When a freestanding anatase-phase (I41/amd) TiO2 nanosheet with (001) faces and 6 cation layers (2×2 cell, with 1 × (O replaced by 2 Cl) on each face per 57 Å² cell) is calculated with r²SCAN+rVV10 (remark: the same calculation in HSE06 missed its lab check; the k-mesh can miss a band edge), the IE from the bulk valence band edge (two-face mean) is 8.55 eV. When C2/m β-Ga2O3 as a free-standing (010) film of 5 cation layers (indexing cell: 12.2 × 3.0 × 5.8 Å, adsorbates: none) is calculated with r²SCAN+rVV10 (remark: the same calculation in HSE06 missed its lab check; it may have no barrier to the lower form; only metastable; the k-mesh can miss a band edge), the bulk-referenced ionization potential on the side with the higher vacuum level is 8.45 eV and the depth of the bulk valence band maximum below the lower of the two surface vacuum levels is 7.68 eV. We ran r²SCAN+rVV10 on a freestanding Hf0.5Zr0.5O2 membrane with (-101) faces and 8 cation layers, derived from the monoclinic P21/c polymorph (Hf/Zr alternating plane by plane, after adsorption of 2 H2O per side per 35 Å² cell) (remark: the same calculation in HSE06 missed its lab check; sensitive to the arrangement of H; the k-mesh can miss a band edge) and found that its IE from the bulk valence band edge (two-face mean) is 6.60 eV. When an isolated slab with 4 metal-atom layers built from bulk P42/nmc HfO2 in the (110) orientation (planes indexed using lattice constants 3.6, 3.6, 5.2 Å, after adsorption of 2 H2O on each face of the 26 Å² cell) is calculated with one-shot HSE06 on r²SCAN+rVV10 orbitals and geometries (remark: not checked against measurements; sensitive to the arrangement of H; the k-mesh can miss a band edge), the ionisation potential averaged over the two faces is 6.63 eV, the electron affinity E_vac − EC (avg. of both sides) is 0.63 eV and the theoretical energy gap (counting any surface states) is 6.00 eV. When a free-standing (011) film of 8 cation layers cut from polar orthorhombic (Pca21) ZrO2 (polar axis c, with 1 × (F⁻ added on the positive face and H⁺ added on the negative face) per 38 Å² cell) is calculated with r²SCAN+rVV10 (remark: the same calculation in HSE06 missed its lab check; sensitive to the arrangement of H; the k-mesh can miss a band edge), the IE from the bulk valence band edge (P⁺ face) is 8.49 eV and the ionisation energy from the bulk band edge (polarisation's negative face) is 6.11 eV. We ran one-shot HSE06 on r²SCAN+rVV10 orbitals and geometries on a free-standing wurtzite (P6_3mc) AlN(10-10) slab with 6 cation layers ((2×1) cell, 2 H2O(ads)/31 Å² on each side) (remark: not checked against measurements; sensitive to the arrangement of H; the k-mesh can miss a band edge) and found that its ionisation potential averaged over the two faces is 6.99 eV, its electron affinity E_vac − EC (avg. of both sides) is 1.98 eV and its theoretical energy gap (counting any surface states) is 5.01 eV. When a free-standing wurtzite (P6_3mc) ZnO(11-20) slab with 10 cation layers (+2% equibiaxial strain, adsorbate-free) is calculated with r²SCAN+rVV10 (remark: the same calculation in HSE06 missed its lab check; the k-mesh can miss a band edge), the IE from the bulk valence band edge (two-face mean) is 6.24 eV. We ran r²SCAN+rVV10 on an unsupported monoclinic θ-Al2O3(001) film (C2/m, 6 cation layers) (indexed on a 11.8 × 2.9 × 5.6 Å cell, 2×1 cell, with 2 × (O replaced by 2 F) on each face per 34 Å² cell) (remark: the same calculation in HSE06 missed its lab check; the k-mesh can miss a band edge) and found that its IE from the bulk valence band edge (two-face mean) is 10.15 eV.